{"formula": "(101)-oriented α-cristobalite SiO2 with a single-silanol surface concentration of 4.9 × 10¹⁴ cm⁻²", "case": "Si atom (in Cl2HOSi; bonded to O and 2 Cl, and to O of the surface) of the adsorbed product of the step O-SiCl3* + H2O → O-SiCl2(OH)* + HCl (earlier: SiCl4 binds at O-H and loses Cl as HCl), coverage 0.61 per nm²", "xc": "r2SCAN ΔSCF on r2SCAN+rVV10 geometries", "remark": "not checked against measurements; the product may have lower forms", "XPS chemical shift of Si 2p3/2 vs. Si bonded to 4 Cl in SiCl4(g) [eV]": -1.10, "initial-state contribution to the silicon 2p3/2 chemical shift from silicon with 4 bonded chlorine neighbours in SiCl4 vapour [eV]": -0.85, "electronic relaxation part of the silicon 2p3/2 XPS shift, referenced to Si attached to 4 Cl in SiCl4 vapour [eV]": -0.25}
{"formula": "reaction Cu(CH3CH(CH2)CH3)* + H* → Cu* + CH3CH(CH3)CH3* on Al-terminated θ-CuAl2(001)", "xc": "optB88-vdW//rev-vdW-DF2", "remark": "the same calculation in rev-vdW-DF2 missed its lab check; a lower minimum lies just before the saddle", "activation barrier with respect to the separately adsorbed reactants [eV]": 0.80}
{"formula": "a-InGaZnO4", "case": "Zn atom (bonded to 4 O; 3.21 Å from the defect) at an O vacancy holding one H (charge -1; as H on metal; the missing O was bonded to 3 In and 1 Zn; nearest metals Zn at 1.5 Å, Zn at 1.7 Å, Zn at 1.8 Å, Zn at 2.4 Å and Zn at 3.2 Å)", "xc": "LAK on r2SCAN geometries", "remark": "such values missed their lab check; a learned potential made the glass; metals trap two of the electrons, and in HSE06 such forms are almost never as stable as charge +1; includes a lasting rearrangement of the glass", "⁶⁷Zn quadrupolar coupling constant C_Q [MHz]": 21.5}
{"formula": "splitting of CHCHCHCC* into CHCHCH* and C2* on the CoSi2(111) surface with silicon as the outermost layer", "xc": "rev-vdW-DF2", "dTS(C–C) of the breaking bond [Å]": 2.07, "abs(ν_imag) at the TS, rigid slab [1/cm]": 444, "Bader charge on the adsorbate in the transition state (net) [e]": -2.87, "ΔZPE‡ (forward) [eV]": -0.07}